DFT results

Formula; Space group; System; Theory; Remark; Result
KSeO2Cl; P21/m; -; HSE06 hybrid DFT; doubtful; hole mass (harmonic mean over directions) 0.874 m_e
Ag2Hg2P2Se5S3; P1; -; DFT (PBEsol); -; mean electron effective mass 0.16 electron masses
TlCdCsCl6; P312; -; r2SCAN meta-GGA; -; formation energy -1.4 eV per atom
alpha-Ta2C; P-3m1; +2.4% shear strain between [11-20] and [1-100]; HSE06 hybrid DFT; -; lowest optical phonon at the zone centre (negative if imaginary) 126.4 cm⁻¹